Within DD-PBE0 on HSE06 geometries, N on C's site next to a vacancy of C in C (Fd-3m) (charge -2, spin 1/2, about Cs symmetry) is found to have a net spin on all the C atoms of 0.99 electrons and a net spin on all the N atoms of 0.01 electrons.
Within HSE, the (O_i–O_i) defect complex in 4H-silicon carbide (polytype: 4H, defect charge: -1, total spin: 1/2, approx. defect point group: C1) (remark: this charge is never the stable one) is found to have a net spin on all the C atoms of 0.62 electrons, a net spin on all the O atoms of 0.28 electrons and a net spin on all the Si atoms of 0.10 electrons.
The (C_Si–C_O) defect complex in α-quartz silicon dioxide (P3221) (-1 charge state, S = 1/2, symmetry close to C1) was studied in PBEsol on HSE06 geometries (remark: this charge is never the stable one), where its net spin on all the C atoms equals 0.79 electrons, its net spin on all the O atoms equals 0.17 electrons and its net spin on all the Si atoms equals 0.04 electrons.
Within DD-PBE0 on HSE06 geometries, the (V_O–C_O) defect complex in monoclinic hafnium dioxide (q = -1, S = 1/2, 4-fold and 3-fold coordinated O sites with mean Hf–O distances of 2.20 and 2.08 Å, approximate C1 symmetry) is found to have a net spin on all the C atoms of 0.06 electrons, a net spin on all the Hf atoms of 0.66 electrons and a net spin on all the O atoms of 0.28 electrons.